At the HSE06+D3 level, LaFBr2 (P63/mmc) (+1.5% uniaxial strain along [11-20]) shows a strain energy of 1.252 meV per atom and a uniaxial tensile stress (negative in compression) of 0.971 GPa. At the WC level, tetragonal K₄GaBr₅ (I4) (under biaxial strain of +3% in the (001) plane) shows a strain energy of 7.083 meV per atom and an average in-plane stress (tensile positive) of 0.998 GPa.